First-principles data

[revPBE] BaCaNb2O6 in P4/mmm, under biaxial strain of +0.75% in the (110) plane: calculated band gap = 0.0 eV
[HSE06] Cd2SSe in P-4m2: calculated band gap = 1.7 eV